{"formula": "W2C (tungsten hemicarbide)", "sg": "P-31m, no. 162", "case": "O trapped at a vacancy of W", "xc": "r2SCAN meta-GGA", "remark": "not checked against measurements", "base-10 logarithm of the number of vacancies per host atom needed to bind half of the oxygen atoms at 100 °C": -18.4, "base-10 logarithm of the number of vacancies per host atom needed to bind half of the oxygen atoms at 400 °C": -10.3, "base-10 logarithm of the number of vacancies per host atom needed to bind half of the oxygen atoms at 800 °C": -6.6}
{"formula": "Nb4N3", "sg": "I4/mmm", "case": "O trapped at a vacancy of Nb, the lowest of the inequivalent Nb sites", "xc": "PBEsol on rescaled r²SCAN geometries", "remark": "not checked against measurements; the lowest interstitial has a host atom off its site, which may take a high barrier to reach; in the undisturbed crystal it would dissolve less, bind to vacancies more strongly and perhaps move faster", "base-10 logarithm of the number of vacancies per host atom needed to bind half of the oxygen atoms at 100 °C": -18.5, "base-10 logarithm of the number of vacancies per host atom needed to bind half of the oxygen atoms at 400 °C": -10.2, "base-10 logarithm of the number of vacancies per host atom needed to bind half of the oxygen atoms at 800 °C": -6.3}
{"formula": "ZrC", "sg": "Fm-3m", "case": "O trapped at a vacancy of Zr", "xc": "RPBE on rescaled r²SCAN geometries", "remark": "not checked against measurements; the lone vacancy reconstructs, with host C displaced off the lattice sites", "base-10 logarithm of the number of vacancies per host atom needed to bind half of the oxygen atoms at 100 °C": -53.9, "base-10 logarithm of the number of vacancies per host atom needed to bind half of the oxygen atoms at 400 °C": -29.5, "base-10 logarithm of the number of vacancies per host atom needed to bind half of the oxygen atoms at 800 °C": -18.2}